Computed values

Within DFT (PBEsol), a (010) film of FeB4 (about 8 Å thick) (remark: doubtful) is found to have a lattice constant a of 2.992 Å, a lattice constant b of 4.479 Å, a mean distance to the nearest neighbour of 1.739 Å and a height between the outermost atoms of 7.303 Å.

The (100) surface of t-ZrO$_2$ (slab thickness = 3.6 Å) was studied in MACE-MPA-0+D3(BJ) (machine-learned potential), where its surface energy equals 1.16 J/m². When ZrO2 (tetragonal, P42/nmc) is measured, the mean surface energy is 0.9 J/m² (nanostructure, surface enthalpy, nanocrystalline samples, area from XRD crystallite size, oxide melt solution calorimetry).

A (110) thin film of InSb (thickness ≈ 9 Å, N substituted for the outermost Sb) was studied in DFT (PBE), where its mean distance to the nearest neighbour equals 2.408 Å, its height between the outermost atoms equals 5.450 Å and its distance from a replaced site to the nearest atom of the rest of the film equals 2.128 Å.

Ta substituting for Ti (TaTi) (site 1 of 2) in TiSiC$_2$ (space group P3m1, No. 156) (substituted fraction x = 1/8) was studied in DFT (PBE), where its substitution energy equals 0.56 eV.